r2SCAN run on low quartz (silica), S_O-F_i pair, charge -1 (remark: such values missed their lab check; the frozen core may make Si's shifts 10 to 20% too large) finished: Si 2p XPS binding energy shift from the pristine host (initial-state approximation, one atom 4.6 Å away from the defect center) = -0.66 eV
r2SCAN run on Cl at the coincidence interface of Cu(111) with N-terminated TiN(111), one solute atom per 0.66 nm², matched at 4:3 surface cells, rotated by 30°, TiN strained by -2.4% and -2.4% (remark: not checked against measurements; an idealized interface, with no sites tried inside the TiN) finished: ΔE_seg (free surface) for a solute moving from a bulk Cu substitutional site onto the Cu fracture surface, negative if bound = -3.82 eV
transition-state theory on PBEsol with r2SCAN+rVV10's prefactor run on isolated Ir adatom at an Zn-alloyed A-type step edge on Ir(111) (Zn in alternate edge sites) (remark: the same calculation in r2SCAN+rVV10 missed its lab check on barriers; the adatom is metastable, as it's lower once it enters or rearranges the surface; the added element's arrangement is assumed) finished: hopping rate per path along the step edge, at its foot, at 25 °C = 1.4e-12 s⁻¹, hopping rate per path along the step edge, at its foot, at 100 °C = 1.2e-07 s⁻¹, hopping rate per path along the step edge, at its foot, at 250 °C = 0.049 s⁻¹, hopping rate per path along the step edge, at its foot, at 400 °C = 63 s⁻¹
r2SCAN+rVV10 run on one H2O molecule on free-standing monolayer 1H-WSe2 with two Se vacancies, one in each face and as close as they can be, dissociated and chemisorbed (remark: one such state, which may not be the lowest) finished: maximum displacement magnitude u_max among sheet atoms = 0.24 angstrom, total magnetization = 0.00 Bohr magnetons
transition-state theory on optB88-vdW//r2SCAN+rVV10 run on wurtzite CoO(0001) with 5.7 bridging OH per nm² (a model of cobalt's native oxide), reaction [C2H3O2]* + MoO2Cl2 → Cl* + [C2H3O2]MoO2Cl* at a full inhibitor layer of acetic acid (bound by AcOH + OH* → C2H3O2* + H2O; 5.7 per nm²), less one molecule per cell,, 1.40 nm² cell, gas at 10 Pa (remark: not checked against measurements; from a constrained structure, not a true saddle; the product can fall back, so it assumes a further step that takes 1 s; this method nearly closes the oxide's gap; with estimated vibrations) finished: log10(r_net / s⁻¹) per site at 250 °C, competing reactions neglected = -10.8, log10(r_net / s⁻¹) per site at 400 °C, competing reactions neglected = -8.5, log10(r_net / s⁻¹) per site at 550 °C, competing reactions neglected = -8.6
ωB97M-V//r2SCAN+rVV10 run on amorphous HfO2 with 6.7 OH per 100 Å² of surface, reaction [C4H10O3P]H* + Hf(MeCp)2Me(OMe) → [C4H10O3P]Hf(MeCp)2(OMe)* + CH4 (Hf(MeCp)2Me(OMe) = methoxo(methyl)bis(methylcyclopentadienyl)hafnium) at a full inhibitor layer of butylphosphonic acid (bound by BuPO3H2 + OH* → PC4H10O3* + H2O; 3.3 per nm²), 1.19 nm² cell (remark: not checked against measurements; one patch of a glass that a learned potential made) finished: apparent barrier (transition state vs. separated reactants) = 0.01 eV, Ea from the adsorbed state = 1.07 eV
r2SCAN+rVV10 run on bare TiN(100), reaction [C2H3O2]* + RuCp2 → C5H5* + [C2H3O2]Ru(C5H5)* (RuCp2 = bis(cyclopentadienyl)ruthenium) at a full inhibitor layer of acetic acid (bound by AcOH → C2H3O2* + ½ H2; 5.6 per nm²), 1.78 nm² cell (remark: not checked against measurements; from a constrained structure, not a true saddle) finished: apparent barrier (transition state vs. separated reactants) = 3.51 eV, Ea from the adsorbed state = 4.06 eV
PBE0-D3(BJ)//ωB97X-D3(BJ) run on gaseous WF5(NEt2), name: (diethylamido)pentafluorotungsten (remark: not checked against measurements; the ion is at best metastable) finished: AIE = 8.89 eV